First-principles data

* a-InGaZnO$_4$, O atom (bonded to 2 In, 1 Ga and 1 Zn; 3.28 Å from the defect) at an O vacancy holding one H (charge -1; as H on metal; the missing O was bonded to 2 In and 1 Ga; nearest metals In at 1.9 Å, In at 2.5 Å, Ga at 3.1 Å, Ga at 3.7 Å and Ga at 3.8 Å): LAK on r2SCAN geometries (remark: such values missed their lab check; a learned potential made the glass; it may ionize in a larger cell; metals trap two of the electrons, and in HSE06 such forms are almost never as stable as charge +1; the sign means little, as η is near 1) ¹⁷O QCC (C_Q) -2.81 MHz